Calculated properties

[r²SCAN] amorphous InGaZnO4 of low density (4.75 g/cm³), Zn atom (bonded to 3 O; to 4 O without the defect; 1.83 Å from the defect) at an O vacancy (charge 0; the missing O was bonded to 1 In, 1 Ga and 1 Zn; nearest metals In at 1.6 Å, Ga at 1.7 Å, Zn at 1.8 Å, In at 3.7 Å and Zn at 4.0 Å) (remark: such values missed their lab check; a learned potential made the glass): quadrupole coupling C_Q of ⁶⁷Zn = -17.9 MHz, field-gradient asymmetry η = 0.88